Calculated properties

* Pb3Zn17S17 (lead zinc sulfide) in P3m1, No. 156: r²SCAN energy of formation -0.89 eV per atom
* GaOF in Pmn21, No. 31: rev-vdW-DF2 energy of formation -2.25 eV per atom
* Bi2SnTe4 (bismuth tin telluride) in R-3m, No. 166: vdW-DF-cx energy of formation -0.25 eV per atom [measured: formation enthalpy -170.5 kJ/mol (298 K, EMF)]
* VP4 in C2/c: GGA-PBEsol energy of formation -0.44 eV per atom
* YNb3O6 (yttrium niobium oxide) in C2/m, No. 12: r²SCAN energy of formation -2.73 eV per atom
* ScCl (scandium chloride) in R-3m, No. 166: r2SCAN+rVV10 energy of formation -1.74 eV per atom
* HfMoSb4 in Cm: r²SCAN energy of formation -0.24 eV per atom
* Nd2SbTe3 in P21/m, No. 11: r2SCAN+rVV10 energy of formation -1.46 eV per atom
* Sr3InGeN2 in P21/m, No. 11: r2SCAN+rVV10 energy of formation -0.77 eV per atom
* Sr2NbO4 (strontium niobium oxide) in I4/mmm, No. 139: r2SCAN+rVV10 energy of formation -3.10 eV per atom
* BiTeAt in P-3m1, No. 164: rev-vdW-DF2 energy of formation -0.29 eV per atom
* BaCu2Sb2 in I4/mmm: r2SCAN+rVV10 energy of formation -0.55 eV per atom
* LiLu2S4 (lithium lutetium sulfide) in Fd-3m, No. 227: r²SCAN energy of formation -1.86 eV per atom
* ordered Hf0.5Zr0.5H3 in Pm-3, No. 200: r²SCAN energy of formation -0.36 eV per atom
* intermetallic Ba5Tl2In3Bi in P-6m2, No. 187: r²SCAN energy of formation -0.68 eV per atom
* KNa5H5F in Pmmn, No. 59: r2SCAN+rVV10 energy of formation -0.71 eV per atom
* intermetallic V3Rh in R-3m, No. 166: r2SCAN+rVV10 energy of formation -0.10 eV per atom
* TbNi2P2 (terbium nickel phosphide) in I4/mmm, No. 139: r²SCAN energy of formation -1.10 eV per atom
* InSe (indium selenide) in I-42d, No. 122: r²SCAN energy of formation -0.52 eV per atom [measured: InSe (phase not stated): formation enthalpy -118 kJ/mol (298.15 K)]
* SrPt3AlSi (strontium platinum aluminum silicide) in P-6m2, No. 187: GGA-PBE energy of formation -0.94 eV per atom
* PbBi2S4 (lead bismuth sulfide) in R-3m, No. 166: r2SCAN+rVV10 energy of formation -0.49 eV per atom
* Zr2ReRh in Fm-3m: r²SCAN energy of formation -0.61 eV per atom
* CaBiI (calcium bismuth iodide) in P4/nmm, No. 129: r2SCAN+rVV10 energy of formation -1.22 eV per atom
* Bi2InAlSe5 (bismuth indium aluminum selenide) in P3m1, No. 156: optB86b-vdW energy of formation -0.45 eV per atom
* MgCd(SCN)4 in I-4: r²SCAN energy of formation -0.15 eV per atom
* Sr2PdCuH6 (strontium palladium copper hydride) in Fm-3m, No. 225: r²SCAN energy of formation -0.47 eV per atom
* Tl3AsO4 in P63, No. 173: r2SCAN+rVV10 energy of formation -1.20 eV per atom
* La2MgZrO6 (lanthanum magnesium zirconium oxide) in P21/c, No. 14: r²SCAN energy of formation -3.60 eV per atom
* InGaS3 in Ama2: HSE06+D3 energy of formation -0.76 eV per atom
* La2PtH4 (lanthanum platinum hydride) in I4/mmm, No. 139: r²SCAN energy of formation -0.77 eV per atom
* Os2AlSi2 (osmium aluminum silicide) in P-3m1, No. 164: r2SCAN+rVV10 energy of formation -0.17 eV per atom
* LiSc(CN2)2 in P2/m, No. 10: r2SCAN+rVV10 energy of formation -0.87 eV per atom